Calculated properties

Compound, Symmetry, Method, Remark, Result
tetragonal Pt4Rh, No. 87, DFT-PBEsol, -, C33 386.4 GPa; C44 107.3 GPa; Voigt-Reuss-Hill Poisson ratio ν_VRH 0.359; longitudinal sound speed in the polycrystalline material 4.546 km s⁻¹; transverse elastic wave velocity in the polycrystal 2.131 km s⁻¹; Debye temperature derived from elastic moduli 291.5 K
tetragonal AgTiZr, No. 129, DFT-PBEsol, -, C33 190.9 GPa; C44 55.82 GPa; Voigt-Reuss-Hill Poisson ratio ν_VRH 0.338; longitudinal sound speed in the polycrystalline material 4.891 km s⁻¹; transverse elastic wave velocity in the polycrystal 2.422 km s⁻¹; Debye temperature derived from elastic moduli 306.2 K
W2MoN3, P-6m2, DFT-PBEsol, -, C33 732.5 GPa; C44 112.9 GPa; Voigt-Reuss-Hill Poisson ratio ν_VRH 0.310; longitudinal sound speed in the polycrystalline material 6.672 km s⁻¹; transverse elastic wave velocity in the polycrystal 3.502 km s⁻¹; Debye temperature derived from elastic moduli 540.6 K
tetragonal GaZnNb, No. 129, DFT-PBEsol, -, C33 282.6 GPa; C44 60.58 GPa; Voigt-Reuss-Hill Poisson ratio ν_VRH 0.285; longitudinal sound speed in the polycrystalline material 5.511 km s⁻¹; transverse elastic wave velocity in the polycrystal 3.023 km s⁻¹; Debye temperature derived from elastic moduli 404.5 K
tetragonal W2NbSi6, No. 139, DFT-PBEsol, -, C33 506.3 GPa; C44 208.0 GPa; Voigt-Reuss-Hill Poisson ratio ν_VRH 0.180; longitudinal sound speed in the polycrystalline material 7.293 km s⁻¹; transverse elastic wave velocity in the polycrystal 4.557 km s⁻¹; Debye temperature derived from elastic moduli 624.6 K
hexagonal AlNiPdHf, No. 186, DFT-PBEsol, -, C33 267.1 GPa; C44 58.38 GPa; Voigt-Reuss-Hill Poisson ratio ν_VRH 0.333; longitudinal sound speed in the polycrystalline material 5.010 km s⁻¹; transverse elastic wave velocity in the polycrystal 2.505 km s⁻¹; Debye temperature derived from elastic moduli 336.7 K
Ta2Co3Sn, P63/mmc, DFT-PBEsol, -, C33 399.9 GPa; C44 64.63 GPa; Voigt-Reuss-Hill Poisson ratio ν_VRH 0.335; longitudinal sound speed in the polycrystalline material 5.152 km s⁻¹; transverse elastic wave velocity in the polycrystal 2.569 km s⁻¹; Debye temperature derived from elastic moduli 357.6 K
tetragonal Sc4BBi2, No. 139, DFT-PBEsol, -, C33 167.6 GPa; C44 17.75 GPa; Voigt-Reuss-Hill Poisson ratio ν_VRH 0.277; longitudinal sound speed in the polycrystalline material 4.297 km s⁻¹; transverse elastic wave velocity in the polycrystal 2.385 km s⁻¹; Debye temperature derived from elastic moduli 281.5 K
hexagonal Al3Mg2B10, No. 191, HISS, -, C33 452.6 GPa; C44 44.41 GPa; Voigt-Reuss-Hill Poisson ratio ν_VRH 0.215
trigonal Al2Ti8CN5, No. 164, DFT-PBEsol, -, C33 378.5 GPa; C44 162.8 GPa; Voigt-Reuss-Hill Poisson ratio ν_VRH 0.198
ZrHf2S6, P-31m, r²SCAN+D3(BJ), -, C33 38.14 GPa; C44 10.23 GPa; Voigt-Reuss-Hill Poisson ratio ν_VRH 0.219
tetragonal Ir8Ti, No. 139, DFT-PBEsol, -, C33 553.6 GPa; C44 257.4 GPa; Voigt-Reuss-Hill Poisson ratio ν_VRH 0.255; longitudinal sound speed in the polycrystalline material 5.548 km s⁻¹; transverse elastic wave velocity in the polycrystal 3.180 km s⁻¹; Debye temperature derived from elastic moduli 435.3 K
Mg3Y2Au4, P-3m1, DFT-PBEsol, -, C33 81.87 GPa; C44 16.58 GPa; Voigt-Reuss-Hill Poisson ratio ν_VRH 0.412; longitudinal sound speed in the polycrystalline material 3.261 km s⁻¹; transverse elastic wave velocity in the polycrystal 1.259 km s⁻¹; Debye temperature derived from elastic moduli 155.5 K
tetragonal HfCs2Br4ClI, No. 107, DFT-r2SCAN, -, C33 16.40 GPa; C44 7.65 GPa; ΔH_mix relative to Cs2HfBr5I (I4mm) and Cs2HfCl5I (I4mm) 1.847 meV atom⁻¹; Voigt-Reuss-Hill Poisson ratio ν_VRH 0.262; longitudinal sound speed in the polycrystalline material 2.040 km s⁻¹; transverse elastic wave velocity in the polycrystal 1.159 km s⁻¹
Na2TcI6, R-3, rVV10, -, C33 30.85 GPa; C44 9.74 GPa; Voigt-Reuss-Hill Poisson ratio ν_VRH 0.323
CoNi2Sn4, R-3m, DFT-PBEsol, -, C33 170.6 GPa; C44 75.83 GPa; Voigt-Reuss-Hill Poisson ratio ν_VRH 0.300
tetragonal Cu2TaTi3, No. 123, DFT-HSE06, doubtful: this method may have relaxed the cell to another structure than the given one, C33 164.2 GPa; C44 77.60 GPa
tetragonal AlWMo2, No. 123, DFT-PBEsol, -, C33 310.4 GPa; C44 90.98 GPa; Voigt-Reuss-Hill Poisson ratio ν_VRH 0.346; longitudinal sound speed in the polycrystalline material 5.559 km s⁻¹; transverse elastic wave velocity in the polycrystal 2.699 km s⁻¹; Debye temperature derived from elastic moduli 364.2 K
tetragonal PtRh2Sc, No. 123, DFT-HSE06, -, C33 318.6 GPa; C44 145.8 GPa; Voigt-Reuss-Hill Poisson ratio ν_VRH 0.273
Hf2C, P-3m1, DFT-r2SCAN, -, C33 292.6 GPa; C44 28.46 GPa; Voigt-Reuss-Hill Poisson ratio ν_VRH 0.306; longitudinal sound speed in the polycrystalline material 4.363 km s⁻¹; transverse elastic wave velocity in the polycrystal 2.307 km s⁻¹; Debye temperature derived from elastic moduli 301.9 K
tetragonal Rh2CaGe2, No. 129, DFT-PBEsol, -, C33 169.7 GPa; C44 36.85 GPa; Voigt-Reuss-Hill Poisson ratio ν_VRH 0.373; longitudinal sound speed in the polycrystalline material 4.913 km s⁻¹; transverse elastic wave velocity in the polycrystal 2.212 km s⁻¹; Debye temperature derived from elastic moduli 285.8 K
tetragonal IrFeYSi2, No. 119, DFT-PBEsol, -, C33 280.7 GPa; C44 103.5 GPa; Voigt-Reuss-Hill Poisson ratio ν_VRH 0.256; longitudinal sound speed in the polycrystalline material 6.006 km s⁻¹; transverse elastic wave velocity in the polycrystal 3.438 km s⁻¹; Debye temperature derived from elastic moduli 457.1 K
Ba5Sr4, I4/mmm, DFT-PBEsol, -, C33 12.98 GPa; C44 12.68 GPa; Voigt-Reuss-Hill Poisson ratio ν_VRH 0.260
tetragonal AgPtZr4, No. 123, DFT-PBEsol, -, C33 152.0 GPa; C44 74.51 GPa; Voigt-Reuss-Hill Poisson ratio ν_VRH 0.322; longitudinal sound speed in the polycrystalline material 4.660 km s⁻¹; transverse elastic wave velocity in the polycrystal 2.388 km s⁻¹; Debye temperature derived from elastic moduli 293.1 K